* orthorhombic rubidium tantalum palladium sulfide Rb2TaPd3S6 (space group Fmmm, no. 69): r2SCAN meta-GGA states at the Fermi level per eV per atom of its element (Pd 4d) 0.53, states at the Fermi level per eV per atom of its element (Ta 5d) 0.58, states at the Fermi level per eV per atom of its element (S 3p) 0.42
* YPd4Ga6 (space group P-6m2): r2SCAN meta-GGA states at the Fermi level per eV per atom of its element (Y 4d) 0.62, states at the Fermi level per eV per atom of its element (Pd 4d) 0.19, states at the Fermi level per eV per atom of its element (Ga 4s) 0.072, states at the Fermi level per eV per atom of its element (Ga 4p) 0.29
* cubic Nb6IrSn intermetallic (space group Pm-3, no. 200): r2SCAN meta-GGA states at the Fermi level per eV per atom of its element (Nb 4d) 1.06, states at the Fermi level per eV per atom of its element (Ir 5d) 0.59, states at the Fermi level per eV per atom of its element (Sn 5s) 0.036, states at the Fermi level per eV per atom of its element (Sn 5p) 0.17
* Pt2Bi3Te (space group P21): r2SCAN+rVV10 states at the Fermi level per eV per atom of its element (Pt 5d) 0.35, states at the Fermi level per eV per atom of its element (Bi 6s) 0.066, states at the Fermi level per eV per atom of its element (Bi 6p) 0.33, states at the Fermi level per eV per atom of its element (Te 5s) 0.049, states at the Fermi level per eV per atom of its element (Te 5p) 0.46